Q: What does PBE+D3(BJ) give for the (10-10) surface of Mg4PBr5 (space group P-62m) (20.4 Å film) (remark: doubtful: it includes the strain energy of another functional's geometry)?
A: The surface energy is 0.21 J/m2.

Q: What does PBEsol give for Fe2O3 (space group R-3c) (remark: doubtful: the average over energy may be far from the value at the Fermi level itself, and can even change the other way)?
A: The density of states within about 0.2 eV of the Fermi level is 0.777 states/eV per atom.